Computed values

CoMn8 (I4/mmm) by Meep, on r2SCAN -> WGP extinction ratio at 248 nm 28.3 dB, transmission of the wire grid at 248 nm 49 %
InAg2La (Fm-3m) by Meep, on r2SCAN -> WGP extinction ratio at 248 nm 24.3 dB, transmission of the wire grid at 248 nm 45 %
IrDy6O12 (R-3) by Meep, on r2SCAN with the gap of HSE06 -> WGP extinction ratio at 248 nm 1.4 dB, transmission of the wire grid at 248 nm 94 %
Ti4CN3 (I4/mmm), gap: HSE06, wavelength: 248, period: 100, width: 30, height: 150 by Meep, on r2SCAN -> WGP extinction ratio at 248 nm 44.0 dB, transmission of the wire grid at 248 nm 41 %
UPu6O12 (R-3) by Meep, on r2SCAN -> WGP extinction ratio at 248 nm 13.3 dB, transmission of the wire grid at 248 nm 63 %